First-principles data

Compound; Space group; Functional; Theoretical band gap [eV]; experimental value
monoclinic VBr3; C2/m, monoclinic; r²SCAN+U; 1.1; -
monoclinic La4O5Se; C2/m, monoclinic; DFT (PBE); 3.2; -
Li2BaCdS3; P63mc; r²SCAN+rVV10; 2.3; -
Ba2CuWO6; I4/mmm; r²SCAN+rVV10; 1.3; -
OsSi2; Cmce; HSE06 hybrid DFT; 1.4; band gap = 1.4 eV (orthorhombic)
Na3AgO2; Ibam; HSE06 hybrid DFT; 2.3; -
triclinic Fe2NiO4; P-1, triclinic; r²SCAN+U; 1.6; -
CsSbF6; P63mc; HSE06 hybrid DFT; 8.2; -
tetragonal Zn3As2; P4_2/nmc, tetragonal; HSE06 with spin-orbit coupling; 0.6; Zn3As2 (α): band gap = 0.93 eV (298 K)
LiCuO; I4/mmm; HSE06 hybrid DFT; 2.3; -
trigonal ordered Ba0.5Sr0.5PtO3; P3m1, trigonal; r2SCAN meta-GGA; 2.2; -
rhombohedral GeI3Cl; R3m, rhombohedral; HSE06 hybrid DFT; 2.0; -